Simulation summary

With r2SCAN+rVV10, we obtain for the perovskite phase of NaTaO3 (P-1 film in (110) orientation, strained 0% along both in-plane directions) (remark: not checked against measurements) a mean Na–X distance (X = bonded atom) of 2.521 angstrom, a shortest Na bond length of 2.362 angstrom, an effective number of neighbours coordinating sodium of 7.8, a maximum displacement of sodium atoms from their ideal sites of 0.16 angstrom, a mean Ta–X distance (X = bonded atom) of 1.979 angstrom and a shortest Ta bond length of 1.977 angstrom.
With PBE0-D3(BJ)/SMD//B3LYP-D4, we obtain for the aqueous oxidation of the Si-H bond of SiH-H on an edge of a ten-atom cage cut from silicon and capped with H, as on a (100) face (a cluster model of silicon) by H2SO5 (3 additional explicit water molecules, 1 M preassociated etchant, single-step oxidation) (remark: this method missed its lab check; the change with temperature is unreliable; B3LYP-D4 and ωB97M-V disagree, so the saddle may be misplaced) a log10 of the pseudo-first-order Eyring rate constant per bond in s⁻¹ at 80 °C and 1 mol/L preassociated etchant of -4.3 and a log10 of the pseudo-first-order Eyring rate constant per bond in s⁻¹ at 130 °C and 1 mol/L preassociated etchant of -3.2.
Calculations on cleavage on the (110) plane of GaN (gallium nitride) in F-43m, no. 216 (interlayer spacing 1.59 Å at the cut, mixed Ga/N termination on both faces) with DFT (r2SCAN) yield a rigid decohesion energy at an opening of 0.15 Å of 0.188 J m⁻², a rigid decohesion energy at an opening of 0.3 Å of 0.628 J m⁻², a rigid decohesion energy at an opening of 0.45 Å of 1.181 J m⁻², a rigid decohesion energy at an opening of 0.52 Å of 1.452 J m⁻², a rigid decohesion energy at an opening of 0.6 Å of 1.759 J m⁻² and a rigid decohesion energy at an opening of 0.8 Å of 2.485 J m⁻².
With r2SCAN-D4//rev-vdW-DF2, we obtain for solid Pt(cod)(Me)Br (molecular crystal, space group P212121, 4 formula units per primitive cell) (remark: the same calculation in rev-vdW-DF2 missed its lab check on differences between like compounds; melting and decomposition are ignored; this method overstates metal-organics' vapor pressures, on average over tenfold) a common logarithm of the equilibrium vapor pressure in Pa at 25 °C of -2.4, a common logarithm of the equilibrium vapor pressure in Pa at 125 °C of 2.0, a common logarithm of the equilibrium vapor pressure in Pa at 175 °C of 3.5, a common logarithm of the equilibrium vapor pressure in Pa at 225 °C of 4.6 and an equilibrium sublimation temperature at p = 1 Torr of 401 K.
With HISS, we obtain for interstitial H in the near-interface region of the Si3N4/GaN(1-100) system (5.8 Å into the GaN from interface 2, bonded to 1 Ga + 1 N at charge +1, bonded to 3 Ga at charge -1) (remark: one site in one model; shallow levels aren't counted) an energetically favoured charge state with EF at the top of the GaN valence band of 1 e and a stable charge state for the Fermi level at the GaN conduction band minimum of -1 e.
With HSE06 on r2SCAN geometries, we obtain for an O atom (bonded to 1 In and 2 Ga; to 2 In and 1 Ga without the defect; 3.66 Å from the defect) at an O vacancy (charge 0; the missing O was bonded to 2 In and 1 Ga; nearest metals Ga at 1.6 Å, In at 1.7 Å, In at 2.7 Å, In at 2.9 Å and Ga at 3.4 Å) in amorphous In-Ga oxide (In:Ga = 1:2) (remark: such values missed their lab check; a learned potential made the glass; the sign means little, as η is near 1) a ¹⁷O quadrupolar coupling constant C_Q of -4.94 MHz.
With hybrid DFT (HSE06), we obtain for S_O–F_i in α-quartz silica in P3221, no. 154 (ground-state configuration in each charge state) (remark: not checked against measurements) a trap level Et − Ev (+/0) of 2.19 eV, a pressure coefficient of the (+1/0) transition level relative to the valence band maximum of 111 meV/GPa and a pressure coefficient of the depth of the (+1/0) charge transition level below the conduction band edge of -6 meV/GPa.
Calculations on an extra Sn atom in amorphous In2O3 (charge +4, Fermi level at mid-gap, mean over cells' lowest sites) with HSE06 on r2SCAN geometries (remark: not checked against measurements; a learned potential made the glass) yield a solution energy relative to a free Sn atom of -8.17 eV.